GaAs0.875Sb0.125/AlAs0.625Sb0.375 on GaAs(001) | HSE06 with spin–orbit coupling | electron barrier from GaAs0.875Sb0.125 into AlAs0.625Sb0.375 0.055 eV | hole barrier from GaAs0.875Sb0.125 into AlAs0.625Sb0.375 0.112 eV
Ge–In0.4375Al0.4375Ga0.125P heterointerface grown on Ge(110) | HSE06 with spin–orbit coupling (remark: this method failed a lab check: barrier for electrons) | electron barrier from Ge into In0.4375Al0.4375Ga0.125P 0.258 eV
Al0.1875Ga0.8125As0.375Sb0.625–InAs heterointerface grown on InAs(001) | HSE06 with spin–orbit coupling | electron barrier from Al0.1875Ga0.8125As0.375Sb0.625 into InAs -0.732 eV | calculated energy gap of Al0.1875Ga0.8125As0.375Sb0.625 0.611 eV
GaSb–In0.0625Al0.9375P0.1875Sb0.8125 heterointerface grown on GaSb(110) | HSE06 with spin–orbit coupling (remark: the electron barrier from the first layer into the second and hole barrier from the first layer into the second missed their lab checks) | electron barrier from GaSb into In0.0625Al0.9375P0.1875Sb0.8125 0.312 eV
In0.25Ga0.75N/In0.375Al0.625N on ZnO(0001) | HSE06 with spin–orbit coupling (remark: the electron barrier from the first layer into the second missed its lab check) | electron barrier from In0.25Ga0.75N into In0.375Al0.625N 0.251 eV
GaAs–AlAs0.0625P0.75Sb0.1875 heterointerface grown on GaAs(001) | HSE06 with spin–orbit coupling (remark: the electron barrier from the first layer into the second and hole barrier from the first layer into the second missed their lab checks) | electron barrier from GaAs into AlAs0.0625P0.75Sb0.1875 -0.128 eV
In0.375Ga0.625P0.375Sb0.625/Zn0.75Cd0.25Se on InP(110) | HSE06 with spin–orbit coupling (remark: this method failed a lab check: barrier for electrons) | electron barrier from In0.375Ga0.625P0.375Sb0.625 into Zn0.75Cd0.25Se -0.324 eV
In0.375Al0.25Ga0.375P–In0.25Al0.75As0.9375P0.0625 heterointerface grown on GaAs(001) | HSE06 with spin–orbit coupling | electron barrier from In0.375Al0.25Ga0.375P into In0.25Al0.75As0.9375P0.0625 -0.114 eV
Sn0.09375Si0.90625–Ge0.59375Si0.40625 heterointerface grown on Si0.5Ge0.5(001) | HSE06 with spin–orbit coupling (remark: the electron barrier from the first layer into the second missed its lab check) | electron barrier from Sn0.09375Si0.90625 into Ge0.59375Si0.40625 0.265 eV
Ge/Si0.40625Ge0.5Sn0.09375 on Ge(001) | HSE06 with spin–orbit coupling (remark: the electron barrier from the first layer into the second missed its lab check) | electron barrier from Ge into Si0.40625Ge0.5Sn0.09375 -0.058 eV | hole barrier from Ge into Si0.40625Ge0.5Sn0.09375 0.205 eV | calculated energy gap of Si0.40625Ge0.5Sn0.09375 0.863 eV
GaP0.3125Sb0.6875/InP0.875Sb0.125 on InP(001) | HSE06 with spin–orbit coupling | electron barrier from GaP0.3125Sb0.6875 into InP0.875Sb0.125 -0.516 eV | calculated energy gap of GaP0.3125Sb0.6875 0.926 eV
Al0.8125Ga0.1875As0.875P0.125–In0.3125Al0.6875As0.3125P0.6875 heterointerface grown on GaAs(001) | HSE06 with spin–orbit coupling | electron barrier from Al0.8125Ga0.1875As0.875P0.125 into In0.3125Al0.6875As0.3125P0.6875 -0.047 eV
Al0.625In0.375N–GaN heterointerface grown on GaN(10−10) | HSE06 with spin–orbit coupling (remark: the electron barrier from the first layer into the second missed its lab check) | electron barrier from Al0.625In0.375N into GaN 0.400 eV
In0.5625Ga0.4375P0.375Sb0.625–Al0.3125Ga0.6875P0.0625Sb0.9375 heterointerface grown on GaSb(110) | HSE06 with spin–orbit coupling | electron barrier from In0.5625Ga0.4375P0.375Sb0.625 into Al0.3125Ga0.6875P0.0625Sb0.9375 0.510 eV | calculated energy gap of In0.5625Ga0.4375P0.375Sb0.625 0.533 eV
In0.4375Al0.5Ga0.0625P–AlP0.375As0.625 heterointerface grown on GaAs(110) | HSE06 with spin–orbit coupling | electron barrier from In0.4375Al0.5Ga0.0625P into AlP0.375As0.625 -0.179 eV
Ge–Zn0.5Mg0.5S0.625Te0.375 heterointerface grown on Ge(110) | HSE06 with spin–orbit coupling (remark: this method failed a lab check: barrier for electrons) | electron barrier from Ge into Zn0.5Mg0.5S0.625Te0.375 0.301 eV
Ge0.625Si0.375–Sn0.125Ge0.875 heterointerface grown on Ge(001) | HSE06 with spin–orbit coupling (remark: the electron barrier from the first layer into the second missed its lab check) | electron barrier from Ge0.625Si0.375 into Sn0.125Ge0.875 0.169 eV | calculated energy gap of Sn0.125Ge0.875 0.461 eV
In0.4375Al0.5625As0.5625P0.4375–InP heterointerface grown on GaP0.4375Sb0.5625(001) | HSE06 with spin–orbit coupling | electron barrier from In0.4375Al0.5625As0.5625P0.4375 into InP -0.513 eV | calculated energy gap of In0.4375Al0.5625As0.5625P0.4375 1.961 eV
In0.125Ga0.875N/In0.375Al0.625N on GaN(0001) | HSE06 with spin–orbit coupling (remark: the electron barrier from the first layer into the second missed its lab check) | electron barrier from In0.125Ga0.875N into In0.375Al0.625N -0.092 eV
In0.0625Ga0.9375N/In0.3125Al0.6875N on ZnO(10−10) | HSE06 with spin–orbit coupling (remark: the electron barrier from the first layer into the second missed its lab check) | electron barrier from In0.0625Ga0.9375N into In0.3125Al0.6875N -0.001 eV
In0.5625Al0.4375As0.3125Sb0.6875–In0.25Al0.75As0.125Sb0.875 heterointerface grown on GaSb(001) | HSE06 with spin–orbit coupling | electron barrier from In0.5625Al0.4375As0.3125Sb0.6875 into In0.25Al0.75As0.125Sb0.875 0.442 eV
In0.25Ga0.75P0.4375Sb0.5625–InP heterointerface grown on InP(001) | HSE06 with spin–orbit coupling (remark: the electron barrier from the first layer into the second and hole barrier from the first layer into the second missed their lab checks) | electron barrier from In0.25Ga0.75P0.4375Sb0.5625 into InP -0.309 eV
Al0.5625In0.4375P–MgS heterointerface grown on GaAs(110) | HSE06 with spin–orbit coupling (remark: this method failed a lab check: barrier for electrons) | electron barrier from Al0.5625In0.4375P into MgS 0.303 eV
In0.4375Al0.5625P/Al0.5Ga0.5As on GaAs(001) | HSE06 with spin–orbit coupling | electron barrier from In0.4375Al0.5625P into Al0.5Ga0.5As 0.227 eV
Si0.59375Ge0.28125Sn0.125–Ge heterointerface grown on Ge(001) | HSE06 with spin–orbit coupling (remark: the electron barrier from the first layer into the second missed its lab check) | electron barrier from Si0.59375Ge0.28125Sn0.125 into Ge 0.187 eV
AlSb0.25As0.75–AlSb0.5625As0.4375 heterointerface grown on InP(001) | HSE06 with spin–orbit coupling | electron barrier from AlSb0.25As0.75 into AlSb0.5625As0.4375 0.158 eV
Ga0.9375In0.0625N–Al0.625In0.375N heterointerface grown on Al0.625In0.375N(0001) | HSE06 with spin–orbit coupling (remark: the electron barrier from the first layer into the second missed its lab check) | electron barrier from Ga0.9375In0.0625N into Al0.625In0.375N -0.084 eV
Ge–Si0.78125Ge0.09375Sn0.125 heterointerface grown on Ge0.96875Sn0.03125(001) | HSE06 with spin–orbit coupling (remark: the electron barrier from the first layer into the second missed its lab check) | electron barrier from Ge into Si0.78125Ge0.09375Sn0.125 -0.363 eV
In0.5625Al0.4375P/Ge on Ge(110) | HSE06 with spin–orbit coupling (remark: this method failed a lab check: barrier for electrons) | electron barrier from In0.5625Al0.4375P into Ge -0.199 eV
Si0.90625Sn0.09375/Si0.46875Ge0.53125 on Si0.75Ge0.25(110) | HSE06 with spin–orbit coupling (remark: the electron barrier from the first layer into the second missed its lab check) | electron barrier from Si0.90625Sn0.09375 into Si0.46875Ge0.53125 0.219 eV | hole barrier from Si0.90625Sn0.09375 into Si0.46875Ge0.53125 -0.210 eV | calculated energy gap of Si0.90625Sn0.09375 0.852 eV
GaAs–In0.1875Al0.8125As0.5P0.5 heterointerface grown on GaAs(001) | HSE06 with spin–orbit coupling | electron barrier from GaAs into In0.1875Al0.8125As0.5P0.5 0.083 eV
In0.9375Ga0.0625As0.3125Sb0.6875–In0.6875Ga0.3125As0.25Sb0.75 heterointerface grown on In0.375Al0.625Sb(110) | HSE06 with spin–orbit coupling (remark: a layer has next to no gap) | electron barrier from In0.9375Ga0.0625As0.3125Sb0.6875 into In0.6875Ga0.3125As0.25Sb0.75 0.011 eV | calculated energy gap of In0.9375Ga0.0625As0.3125Sb0.6875 0.041 eV | calculated energy gap of In0.6875Ga0.3125As0.25Sb0.75 0.062 eV